Simulation summary

[r2SCAN meta-GGA] amorphous InGaZnO4 of low density (4.75 g/cm³), In atom (bonded to 5 O and 1 H; to 6 O without the defect; 2.40 Å from the defect) at interstitial H (charge -1; as H on metal; nearest metals Ga at 1.7 Å, In at 2.0 Å, In at 2.4 Å, In at 3.2 Å and Ga at 3.4 Å) (remark: such values missed their lab check, which had only other elements; a learned potential made the glass; usually not the lowest form at this charge): C_Q (e²qQ/h) of ¹¹⁵In = 329 MHz, EFG asymmetry parameter η = 0.65
[HSE06 on r²SCAN geometries] non-crystalline In–Ga–Zn oxide with [In]:[Ga]:[Zn] = 5:1:3, In atom (bonded to 5 O; 3.81 Å from the defect) at interstitial H (charge -1; as H on metal; nearest metals In at 1.9 Å, In at 1.9 Å, In at 2.5 Å, In at 2.8 Å and Zn at 3.3 Å) (remark: such values missed their lab check, which had only other elements; a learned potential made the glass; usually not the lowest form at this charge): C_Q (e²qQ/h) of ¹¹⁵In = 153 MHz